First-principles data

r2SCAN+rVV10 gives an O atom (bonded to O, and to O of the surface) of intact adsorbed O3 on amorphous InGaZnO₄ with 6.9 OH groups/nm² (coverage 0.86 per nm²) (remark: one small patch, and a learned potential made the glass; the surface is metastable, as it has a lower form; a bond of the surface opens) a length of the O–O bond of 1.37 Å, a length of the O–O bond to the surface of 1.49 Å and a height relative to the topmost heavy atom of the surface before adsorption of 0.8 Å.

PBE0-D3(BJ) gives the gas-phase reaction Ir(CO)3 → Ir(CO)2 + CO an initial-state Ir-C bond length for the ligand that is lost of 1.917 Å, a cumulative Wiberg-Mayer bond order of the leaving ligand to the remaining fragment of 0.89, a relaxed bond stiffness (inverse compliance) of the bond being cleaved of 290 N/m, a net Bader charge on the leaving group in the reactant of -0.15 e and a D_e to unrelaxed fragments of 231 kJ/mol.

r2SCAN-D4//ωB97X-D3(BJ) gives gaseous TeMe(NCO) (name: (isocyanato)(methyl)tellurium) (remark: not checked against measurements) a VIE of 8.09 eV, an AIE of 8.02 eV, an E(neutral) − E(anion) with both at the neutral equilibrium geometry of 0.36 eV, an adiabatic EA of 1.49 eV and an E(neutral) − E(anion) at the anion's equilibrium geometry of 2.61 eV.

optB88-vdW//rev-vdW-DF2 predicts that the formation of cyclo[CCCH₂CHCHCHCHCH]* and H* from cyclo[CCHCH₂CHCHCHCHCH]* on the Si termination of IrSi(011) (lattice constants b < a < c) (remark: the same calculation in rev-vdW-DF2 missed its lab check) has an activation energy (E_a) relative to the adsorbed reactant state of 0.82 eV.